We ran PBEsol ΔSCF on r2SCAN+rVV10 geometries on a Hf atom (in C9H23HfN3; bonded to 3 N, and to 2 O of the surface) of the adsorbed product of the step O-Hf(NEtMe)3* + H → O-Hf(NEtMe)2(NMeCHMe)* + H2 (earlier: Hf(NEtMe)4 binds at O-H and loses NEtMe as HNEtMe) on α-cristobalite SiO2(101) with 4.9 single silanols per nm² (coverage 0.61 per nm²) (remark: its lab check passed, but had no case like this; its calibration, in a metal, may not carry over; the product may have lower forms; less sure for a transition metal in a compound) and found that its BE(Hf 4f7/2) relative to E_vac of the surface prior to adsorption (single-line experimental calibration) is 20.34 eV.